Simulation summary

1. InGaZnO4 (amorphous, quench rate = 270 K/ps), O atom (neighbours Zn at 1.93 Å (which has 4 O), Zn at 1.98 Å (5 O), Ga at 2.07 Å (6 O), In at 2.11 Å (6 O)), melt-quench model no. 1, without defects, 1 eV smearing, energy calibration from the experimental ZnO peak position: r2SCAN with a full core hole (remark: such values missed their lab check; a learned potential made the glass) oxygen K-edge photoabsorption onset (defined by σ reaching 0.25 Mb) 532.38 eV, centroid energy of the O K-edge absorption spectrum between 528 and 548 eV 538.56 eV, O K-edge XAS peak position (1st of 3 peaks) 534.8 eV, O K-edge NEXAFS peak energy (2nd peak out of 3) 538.8 eV, O K-edge photoabsorption peak location (no. 3 of 3) 541.6 eV